DFT results

crystal  case  functional  remark  calculated average position of the spin-minority impurity-derived gap band with respect to the valence band top [eV]  calculated lower edge of the minority-spin impurity band in the gap relative to the VBM [eV]  calculated energy from the top of the valence band to the top of the minority-spin impurity band within the bandgap [eV]  occupation of the minority-spin impurity band in the band gap [%]  Cd character of the minority-spin in-gap impurity band [%]  total projected weight on Cd's neighbors of the in-gap impurity states in the minority spin channel [%]
GaN:Cd (P63mc, [Cd] = 2.7×10²¹ cm⁻³, 6.25% of Ga sites)  periodic array of neutral dopants, at the undoped r2SCAN lattice, no spin-orbit coupling  TASK on r2SCAN geometries  not checked against measurements; its carriers are neither clearly free nor bound; the valence band edge is ill-defined  0.37  -0.05  0.66  19  16  63
GaN (P63mc) with Cd on 2.78% of the Ga sites (1.2×10²¹ cm⁻³)  periodic array of neutral dopants, at the undoped r2SCAN lattice, no spin-orbit coupling  r2SCAN meta-GGA  not checked against measurements; its carriers are neither clearly free nor bound; the valence band edge is ill-defined  0.16  0.07  0.30  18  11  41